First-principles data

* Ta3NbV4O20 (Pm): DFT-r2SCAN formation energy -2.81 eV per atom